crystal & symmetry & case & theory & volume per atom [Å³ per atom] \\
\hline
Ti3PtN & R-3c & - & r²SCAN & 13.6 \\
La7TeI12 & R-3, no. 148 & - & r2SCAN+rVV10 & 40.9 \\
MgVO2 & I41/amd, no. 141 & - & r2SCAN+U & 9.7 \\
Bi8SnSi7O28 & Cm & - & r2SCANh & 14.1 \\
Mo8O15 & Pmm2 & - & r2SCAN+U & 12.1 \\
Ag2MgSiS4 & Pc, no. 7 & - & r²SCAN & 21.7 \\
NbSi31 & Cm, no. 8 & - & r²SCAN & 20.4 \\
Mg16TiSn15As16P16 & C2 & - & HSEsol & 25.6 \\
TiBr & Fm-3m, no. 225 & NSP calculation & r²SCAN & 18.8 \\
Lu6In5CrO18 & Cm & - & r2SCANh & 13.2 \\
Li4AlSbO6 & C2, no. 5 & - & r²SCAN & 8.9 \\
Hf2SiAs3 & P-4m2, no. 115 & - & r²SCAN & 18.1 \\
TaWB & Fmmm, no. 69 & - & r²SCAN & 12.9 \\
SrMgHf7O16 & P1 & no spin & PBE0 & 12.3 \\
Gd2Ti2O7 & Fd-3m & - & r2SCAN+U & 12.0 \\
Mg3CdSe4 & P-43m, no. 215 & - & HSE06 & 26.9 \\